First-principles data

DD-PBE0 on HSE06 geometries run on monoclinic zirconium(IV) oxide [P2_1/c], complex formed by a F-on-O substitution and a Ti-on-Zr substitution, charge 0, spin 1/2, on the O site with 3 Zr at a mean 2.09 Å, about C1 symmetry, nucleus: O with 1 Ti at 2.08 Å and 3 Zr at 2.14 to 2.24 Å, 2.08 Å from the atom with the most spin finished: isotropic hyperfine interaction with the oxygen-17 nucleus = 1.82 MHz, axial component of the ¹⁷O hyperfine tensor, (A∥ − A_iso)/2 = -3.19 MHz, site spin magnetisation (Voronoi-cell integration) = 0.020 electrons
PBEsol on HSE06 geometries run on monoclinic hafnium(IV) oxide [P2_1/c], complex formed by an Al-on-Hf substitution and a Sn-on-Hf substitution, charge 0, spin 1/2, about C1 symmetry, nucleus: O with 1 Al at 1.85 Å and 2 Hf at 2.04 to 2.13 Å, 2.64 Å from the atom with the most spin (remark: a lower, rearranged state exists) finished: isotropic hyperfine interaction with the oxygen-17 nucleus = -6.49 MHz, axial component of the ¹⁷O hyperfine tensor, (A∥ − A_iso)/2 = -12.4 MHz, ¹⁷O quadrupole coupling constant = -0.84 MHz, site spin magnetisation (Voronoi-cell integration) = 0.079 electrons
HSE run on wurtzite zinc monoxide [P6_3mc], complex formed by a Cu-on-Zn substitution and an In-on-Zn substitution, charge +1, spin 1/2, about C1 symmetry, nucleus: O with 1 Cu at 1.91 Å and 3 Zn at 1.96 to 1.99 Å, 1.91 Å from the atom with the most spin finished: isotropic hyperfine interaction with the oxygen-17 nucleus = -12.1 MHz, axial component of the ¹⁷O hyperfine tensor, (A∥ − A_iso)/2 = -9.37 MHz, ¹⁷O quadrupole coupling constant = -0.84 MHz, asymmetry parameter η = 0.61, site spin magnetisation (Voronoi-cell integration) = 0.049 electrons, integrated s spin density inside the atomic PAW sphere = 0.002 electrons
DD-PBE0 on HSE06 geometries run on monoclinic gallium sesquioxide, complex formed by a Hf-on-Ga substitution and an O interstitial, charge 0, spin 1/2, on the Ga site with 6 O at a mean 2.00 Å, about C1 symmetry, nucleus: O with 3 Ga at 1.84 to 1.94 Å, 2.2 Å from the atom with the most spin (remark: this charge is never the stable one) finished: isotropic hyperfine interaction with the oxygen-17 nucleus = -45.9 MHz, axial component of the ¹⁷O hyperfine tensor, (A∥ − A_iso)/2 = -22.1 MHz, ¹⁷O quadrupole coupling constant = 4.69 MHz, site spin magnetisation (Voronoi-cell integration) = 0.121 electrons
HSE run on ordered Hf0.5Zr0.5O2 [Pc], complex formed by a Ga-on-Hf substitution and a N-on-O substitution, polar orthorhombic phase, Hf and Zr in alternate (001) planes, charge +1, spin 1/2, on the O site with 2 Hf and 1 Zr at a mean 2.11 Å, about C1 symmetry, nucleus: O with 2 Zr at 1.97 to 2.04 Å, 2.79 Å from the atom with the most spin finished: isotropic hyperfine interaction with the oxygen-17 nucleus = -5.54 MHz, axial component of the ¹⁷O hyperfine tensor, (A∥ − A_iso)/2 = -3.15 MHz, ¹⁷O quadrupole coupling constant = -1.04 MHz, asymmetry parameter η = 0.79, site spin magnetisation (Voronoi-cell integration) = 0.017 electrons, integrated s spin density inside the atomic PAW sphere = 0.001 electrons
r²SCAN on HSE06 geometries run on α-Al2O3 [R-3c], Ge on Al's site next to Y on Al's site, charge 0, spin 1/2, about C3 symmetry, nucleus: O with 4 Al at 1.86 to 2.00 Å, 4.73 Å from the atom with the most spin, mean of 3 alike (remark: this charge is never the stable one; in a test radical the isotropic part was over 25% off the all-electron value) finished: isotropic hyperfine interaction with the oxygen-17 nucleus = -4.66 MHz, axial component of the ¹⁷O hyperfine tensor, (A∥ − A_iso)/2 = -0.64 MHz
HSE run on alpha-quartz silicon(IV) oxide [P3_221], complex formed by an Al-on-Si substitution and Li in an interstitial position, charge +1, spin 1/2, about C1 symmetry, nucleus: O with 1 Si at 1.69 Å and 1 Al at 1.82 Å, with the most spin (remark: HSE06, which gave the structure, may spread the hole too far) finished: isotropic hyperfine interaction with the oxygen-17 nucleus = -47.3 MHz, axial component of the ¹⁷O hyperfine tensor, (A∥ − A_iso)/2 = -119 MHz, ¹⁷O quadrupole coupling constant = -12.7 MHz, asymmetry parameter η = 0.62, site spin magnetisation (Voronoi-cell integration) = 0.771 electrons, integrated s spin density inside the atomic PAW sphere = 0.011 electrons
HSE run on rutile germanium(IV) oxide, Mn-on-Ge substitution, charge -1, spin 2, about D2h symmetry, nucleus: O with 2 Ge at 1.81 Å and 1 Mn at 2.04 Å, 2.04 Å from the atom with the most spin, mean of 2 alike finished: isotropic hyperfine interaction with the oxygen-17 nucleus = -22.0 MHz, axial component of the ¹⁷O hyperfine tensor, (A∥ − A_iso)/2 = -2.05 MHz, ¹⁷O quadrupole coupling constant = 6.70 MHz, asymmetry parameter η = 0.76, site spin magnetisation (Voronoi-cell integration) = 0.065 electrons, integrated s spin density inside the atomic PAW sphere = 0.009 electrons